r²SCAN+rVV10 predicts that HF on pristine hexagonal wurtzite ZnO(10-10) (coverage 0.75 per nm², reacted: split into F (on Zn) and H (on O), 1 F-H bond opened) has a shortest F-Zn bond length between adsorbate and surface of 1.94 Å and a shortest H-O bond length between adsorbate and surface of 0.96 Å.
r²SCAN+rVV10 gives WF6 adsorbed on bare amorphous InGaZnO4 (coverage 0.86 per nm², intact) (remark: partly dissociated, with a bond stretched by over 18%; one small patch, and a learned potential made the glass; a bond of the surface opens) a shortest F-Zn bond length between adsorbate and surface of 2.19 Å, a shortest F-Ga bond length between adsorbate and surface of 1.84 Å, a shortest W-O bond length between adsorbate and surface of 1.79 Å and a maximum change in W–F bond length upon adsorption of 0.406 Å.